NaICl<sub>2</sub> (C2/c), -1% biaxial strain parallel to (001) by PBEsol → atomic volume 29.6 Å^3/atom
AcSCl (F-43m) by r2SCAN+D4 → atomic volume 29.0 Å^3/atom